crystal & space group & method & remark & result \\
\hline
V$_5$GaC$_2$ & Immm & r²SCAN+rVV10 & - & ratio of the second-greatest to the greatest of the three principal plasma energies 0.96; share of sunlight that a flat surface absorbs 42 %; transmittance of daylight through a film 10 nm thick 21 %; plasmonic quality −ε1/ε2 at 633 nm 0.00; reflectance at 633 nm 55 %; contrast of the reflectance between polarisations at 633 nm 10 points \\
kravtsovite (PdAg$_2$S) & - & DFT (r2SCAN) & - & ratio of the second-greatest to the greatest of the three principal plasma energies 0.55; share of sunlight that a flat surface absorbs 57 %; transmittance of daylight through a film 10 nm thick 36 %; plasmonic quality −ε1/ε2 at 633 nm 0.00; reflectance at 633 nm 38 %; contrast of the reflectance between polarisations at 633 nm 13 points \\
Ni$_3$Cu$_5$ & Cmmm & DFT (r2SCAN) & - & ratio of the second-greatest to the greatest of the three principal plasma energies 1; share of sunlight that a flat surface absorbs 32 %; transmittance of daylight through a film 200 nm thick 0.00 %; plasmonic quality −ε1/ε2 at 555 nm 0.42; reflectance at 555 nm 60 %; contrast of the reflectance between polarisations at 555 nm 1 points \\
Ti3SiN2 & P63/mmc & DFT (r2SCAN) & - & ratio of the second-greatest to the greatest of the three principal plasma energies 1; share of sunlight that a flat surface absorbs 35 %; transmittance of daylight through a film 10 nm thick 24 %; plasmonic quality −ε1/ε2 at 633 nm 0.61; reflectance at 633 nm 68 %; contrast of the reflectance between polarisations at 633 nm 0 points \\
BaRh$_3$Ga$_2$ & P6/mmm & DFT (r2SCAN) & - & ratio of the second-greatest to the greatest of the three principal plasma energies 0.48; share of sunlight that a flat surface absorbs 39 %; transmittance of daylight through a film 10 nm thick 36 %; plasmonic quality −ε1/ε2 at 633 nm 0.32; reflectance at 633 nm 52 %; contrast of the reflectance between polarisations at 633 nm 39 points \\
ScNiGa$_3$ & Pnma & DFT (r2SCAN) & - & ratio of the second-greatest to the greatest of the three principal plasma energies 0.59; share of sunlight that a flat surface absorbs 43 %; transmittance of daylight through a film 200 nm thick 0.00 %; plasmonic quality −ε1/ε2 at 555 nm 0.00; reflectance at 555 nm 49 %; contrast of the reflectance between polarisations at 555 nm 4 points \\
HfMnGe & Pnma & DFT (r2SCAN) & only rough, in a semimetal & ratio of the second-greatest to the greatest of the three principal plasma energies 0.89 \\
PaAs$_2$ & P4/nmm & r²SCAN+rVV10 & - & ratio of the second-greatest to the greatest of the three principal plasma energies 1; share of sunlight that a flat surface absorbs 47 %; transmittance of daylight through a film 10 nm thick 16 %; plasmonic quality −ε1/ε2 at 633 nm 0.00; reflectance at 633 nm 53 %; contrast of the reflectance between polarisations at 633 nm 0 points \\
Ni$_3$ZnSi$_2$ & P1 & DFT (r2SCAN) & - & ratio of the second-greatest to the greatest of the three principal plasma energies 0.97; share of sunlight that a flat surface absorbs 46 %; transmittance of daylight through a film 10 nm thick 21 %; plasmonic quality −ε1/ε2 at 633 nm 0.00; reflectance at 633 nm 54 %; contrast of the reflectance between polarisations at 633 nm 2 points \\
Lu$_4$Ru$_7$Ge$_6$ & Im-3m & DFT (r2SCAN) & - & ratio of the second-greatest to the greatest of the three principal plasma energies 1; share of sunlight that a flat surface absorbs 46 %; transmittance of daylight through a film 10 nm thick 22 %; plasmonic quality −ε1/ε2 at 300 nm 0.00; reflectance at 300 nm 39 %; contrast of the reflectance between polarisations at 300 nm 0 points \\
Ta$_2$W & I4/mmm & DFT (r2SCAN) & - & ratio of the second-greatest to the greatest of the three principal plasma energies 1; share of sunlight that a flat surface absorbs 37 %; transmittance of daylight through a film 10 nm thick 24 %; plasmonic quality −ε1/ε2 at 633 nm 0.00; reflectance at 633 nm 51 %; contrast of the reflectance between polarisations at 633 nm 1 points \\
YGe3 & Cmcm & DFT (r2SCAN) & - & ratio of the second-greatest to the greatest of the three principal plasma energies 0.96; share of sunlight that a flat surface absorbs 34 %; transmittance of daylight through a film 10 nm thick 26 %; plasmonic quality −ε1/ε2 at 250 nm 0.46; reflectance at 250 nm 52 %; contrast of the reflectance between polarisations at 250 nm 9 points \\